post-reactive complex in the gas-phase reaction of Mo(OH)F5 with H2O to give Mo(OH)2F4 and HF, singlet state by PBE0-D3(BJ)//ωB97X-D3(BJ) (remark: not checked against measurements) => enthalpy at 298 K relative to the separated reactants -33.0 kJ/mol
gas-phase GaH2(C2H5)···AlH3 adduct formed prior to ligand exchange to GaH3 and AlH2(C2H5), singlet state by ωB97M-V//ωB97X-D3(BJ) (remark: not checked against measurements) => enthalpy at 298 K relative to the separated reactants -122.9 kJ/mol
RC of the gas-phase protolysis Cu(acac)2 + HN(CH3)2 -> Cu(N(CH3)2)(acac) + Hacac, doublet; Hacac: acetylacetone (enol), acac: acetylacetonate by PBE0-D3(BJ)//ωB97X-D3(BJ) (remark: not checked against measurements) => enthalpy at 298 K relative to the separated reactants -49.2 kJ/mol
the product complex of the gas-phase protolysis Rh(MeCp)(chd) + N2H4 → Rh(NH2NH)(chd) + MeCpH, singlet; MeCpH: 1-methylcyclopentadiene, chd: 1,3-cyclohexadiene by r2SCAN-D4//ωB97X-D3(BJ) (remark: not checked against measurements) => enthalpy at 298 K relative to the separated reactants 66.3 kJ/mol
NiCl2·(CH3)3CNH2 reactant complex preceding gas-phase protolysis to Ni((CH3)3CNH)Cl + HCl, on the triplet surface by PBE0-D3(BJ)//ωB97X-D3(BJ) (remark: not checked against measurements) => enthalpy at 298 K relative to the separated reactants -143.0 kJ/mol
reactant complex of the gas-phase abstraction Rh(EtCp)(cod) + CH3 → Rh(cyclo[C(CHCH3)CHCHCHCH])(cod) + CH4, doublet; cod: 1,5-cyclooctadiene by ωB97M-V//ωB97X-D3(BJ) (remark: not checked against measurements) => enthalpy at 298 K relative to the separated reactants -3.1 kJ/mol
reactant complex of the gas-phase ligand exchange WH2Cp2 + AlI3 → WHCp2I + AlHI2, singlet state by PW6B95-D3(BJ)//ωB97X-D3(BJ) (remark: not checked against measurements) => enthalpy at 298 K relative to the separated reactants -153.4 kJ/mol
the reactant complex of the gas-phase protolysis Pt(acac)2 + H2O2 → Pt(acac)(OOH) + Hacac, singlet; Hacac: acetylacetone (enol), acac: acetylacetonate by ωB97M-V//ωB97X-D3(BJ) (remark: not checked against measurements) => enthalpy at 298 K relative to the separated reactants -33.9 kJ/mol